Formula  Case  Method  Remark  Result
wurtzite AlN with 12.5% Ca and 12.5% Ti on the cation sublattice  zero pressure, one Al36Ca6Ti6N48 SQS  HSE06 on r²SCAN+rVV10 geometries  this method missed its lab check  calculated band gap (counting any defect levels) 2.3 eV
Ca-doped antipolar orthorhombic Pbca HfO2 with 3.12% Ca on the cation sites and 1.56% charge-compensating O vacancies on the O sites  film constrained in plane to the (001) net of the polar phase, biaxially strained by +3%, own lowest-energy orientation, alloy modeled by one Hf31CaO63 SQS  r2SCAN  not checked against measurements  calculated band gap (counting any defect levels) 4.7 eV
parallel-stacked bilayer BN (Ab Bc registry)  at 0.5 GPa vertical pressure, sites listed from the bottom up, capitals for anions  HSE06 on r²SCAN+rVV10 geometries  not checked against measurements; the conduction edge is a shallow state that may depend on the vacuum's width  calculated band gap 5.8 eV
polar orthorhombic (Pca21) Hf0.5Zr0.5O2 with Al on 6.25% of the cation sites and compensating vacancies on 1.56% of the O sites  (111) film at -2% biaxial strain, one quasi-random Hf15Zr15Al2O63 cell  r2SCAN  not checked against measurements; the polar phase is strongly distorted  calculated band gap (counting any defect levels) 4.1 eV
vacancy-compensated Be-doped zinc-blende Al0.67Sc0.33N (12.5% of cation sites substituted, 4.17% of N sites vacant)  zero pressure, one Al26Sc16Be6N46 SQS  LDA  the same calculation in HSE06 missed its lab check  calculated band gap (counting any defect levels) 1.7 eV
Y-doped polar orthorhombic Hf0.5Zr0.5O2 (Pca2₁) with Y on 6.25% of cation sites and charge-compensating vacancies on 1.56% of O sites  film orientation (111), biaxial strain 0%, one Hf15Zr15Y2O63 SQS, switching path: uniform, via Pbcm, oxygen through the cation planes  HSE06 on r²SCAN+rVV10 geometries  -  calculated band gap (at the transition state) 4.9 eV
tetragonal (P42/nmc) HfO2 with N on 3.12% of the anion sites and F on 3.12% of the anion sites  no applied stress or strain, modeled with a Hf32O60N2F2 cell  r²SCAN+rVV10  not checked against measurements; the tetragonal cell is distorted, and is tetragonal only on average  calculated band gap (counting any defect levels) 4.5 eV
antipolar orthorhombic (Pbca) HfO2 with Al on 6.25% of the cation sites, Si on 3.12% of the cation sites and compensating vacancies on 1.56% of the O sites  stress-free, one quasi-random Hf29Al2SiO63 cell  PBEsol  not checked against measurements  calculated band gap (counting any defect levels) 4.0 eV